Computed values

AMSET without the carriers' screening of phonons (r2SCAN's bands fitted to HSE06's, with spin-orbit coupling) gives Ag2SnCl6 (R-3) a Seebeck coefficient with 10¹⁹ holes per cm³ at 900 K by AMSET of 664 μV/K, a rate at which polar phonons scatter holes in the pure crystal at 900 K of 1699.0 per ps and a share of polar phonons in the pure crystal's scattering of holes at 900 K of 72 %.

AMSET without the carriers' screening of phonons (r2SCAN's bands fitted to HSE06's, with spin-orbit coupling) predicts that Mg3K2SiP4 (Ibam) (temperature: 900, bands: hse06, carriers: holes, doping: 19) has a Seebeck coefficient with 10¹⁹ holes per cm³ at 900 K by AMSET of 468 μV/K, a peak power factor with holes at 900 K by AMSET of 4.1 μW/(cm K²), a peak power factor with holes at 900 K by AMSET along the best axis of 5.8 μW/(cm K²), a ratio of the best axis's peak power factor with holes at 900 K by AMSET to the worst axis's at that doping of 2.1 and a peak figure of merit with holes at 900 K for an assumed lattice of 0.33.